Task: estimate the HSE result for the complex formed by an interstitial hydrogen atom and oxygen-site carbon in m-HfO₂ (O site, CN = 3 (Hf), d_avg = 2.08 Å, M = 0 μB (q = +3), 1 μB (q = +2), metastable at q = +2) (remark: it has rearranged away from the named sites; one charge is never the lowest (negative U); such energies were too low in their lab check).
Answer: vertical photoionization energy (electron release from charge +2) 2.33 eV